BeZn4SSe4 (R3m) | MACE-MPA-0 (machine-learned potential) (remark: without LO-TO splitting) | highest zone-center phonon frequency 519 cm⁻¹
tetragonal Ru₂GaP (P4/mmm, No. 123) | PET-MAD-S 1.6 (machine-learned potential) | elastic constant C44 64.22 GPa | Poisson's ratio (Hill average) 0.333 | longitudinal speed of sound in a polycrystal 5.861 km/s | transverse speed of sound in a polycrystal 2.930 km/s | elastic Debye temperature 417.5 K
hexagonal Zr₅Zn (P-62m, No. 189) | optB86b-vdW | formation energy -0.03 eV per atom
trigonal SrMgZn₂Ge₂ (P-3m1, No. 164), -1.6% biaxial strain in the (0001) plane | DFT (r2SCAN) | density of states within about 0.2 eV of the Fermi level 0.114 states/eV per atom | energy relative to the unstrained cell 5.902 meV/atom | mean in-plane stress, positive in tension -2.895 GPa
cubic Fr₂MoCuI₆ (Fm-3m, No. 225), at 1 GPa | BEEF-vdW (remark: not the ground state) | lowest optical phonon at the zone centre (negative if imaginary) -25.81 cm⁻¹
orthorhombic Nb₃Pd (Cmmm, No. 65) | WC (remark: doubtful: it includes the strain energy of another functional's geometry) | energy relative to the Pm-3n structure -21.48 meV/atom
orthorhombic Au₂HgSiS₂Se₂ (Fmm2, No. 42) | WC | volume 23.6 Å³ per atom
orthorhombic Cu₂CdSiS₂Se₂ (Fmm2, No. 42) | PBEsol+D3 | lowest optical phonon at the zone centre (negative if imaginary) 39.01 cm⁻¹
BaAlIn2Ge (Imm2) | DFT (PBEsol) | formation energy -0.32 eV per atom
orthorhombic Sc₂SeS₂ (Fdd2, No. 43) | DFT (r2SCAN) | longitudinal speed of sound in a polycrystal 5.637 km/s | transverse speed of sound in a polycrystal 3.367 km/s | elastic Debye temperature 394.4 K
monoclinic Ba₃SiSe₂S₂O (Cm, No. 8) | DFT (PBEsol) (remark: doubtful: two programs disagree under PBEsol) | mean electron effective mass 0.91 electron masses
tetragonal TiNiCu₂ (P4/nmm, No. 129) | DFT (PBEsol) | density of states within about 0.2 eV of the Fermi level 0.497 states/eV per atom | shear modulus (Hill average) 46.59 GPa | Young's modulus (Hill average) 128.1 GPa | elastic constant C11 194.2 GPa | elastic constant C12 185.7 GPa | elastic constant C13 120.2 GPa